Computed values

- Sn5Te6 (space group R-3m, No. 166): the bands' velocities (r2SCAN, with PBEsol's spin-orbit correction) Drude plasma frequency calculated with r2SCAN 2.43 eV